{"formula": "GaSbO4", "sg": "I41md", "xc": "r²SCAN", "phonon contribution to the Helmholtz free energy (T = 50 K) [meV/atom]": 76, "phonon contribution to the Helmholtz free energy (T = 100 K) [meV/atom]": 75, "phonon contribution to the Helmholtz free energy (T = 200 K) [meV/atom]": 68, "phonon contribution to the Helmholtz free energy (T = 298 K) [meV/atom]": 55, "phonon contribution to the Helmholtz free energy (T = 600 K) [meV/atom]": -20, "phonon contribution to the Helmholtz free energy (T = 1000 K) [meV/atom]": -173}